Calculated properties

We ran DD-PBE0 on HSE06 geometries on Sc on Al's site next to Y on Al's site in wurtzite AlN (space group P63mc) (charge -1, spin 1/2, about C1 symmetry, nucleus: Sc with 4 N at 2.04 to 2.11 Å, part of the defect and with the most spin) (remark: not checked against measurements; the sign means little, as η is near 1) and found that its C_Q(⁴⁵Sc) is -16.8 MHz.

When Sc on Si's site next to a vacancy of C in 4H-SiC (space group P63mc) (4H polytype, charge 0, spin 1/2, on the hexagonal site of C and the quasi-cubic site of Si, about Cs symmetry, nucleus: Sc with 4 C at 2.13 to 2.91 Å, part of the defect, 2.84 Å from the atom with the most spin) is calculated with DD-PBE0 on HSE06 geometries (remark: not checked against measurements), the C_Q(⁴⁵Sc) is -6.72 MHz.